When ordered Hf0.5Ti0.5N (R-3m) (face: (2 1 10)) is calculated with r²SCAN+rVV10, the {2 1 10} Wulff area fraction is 6 %.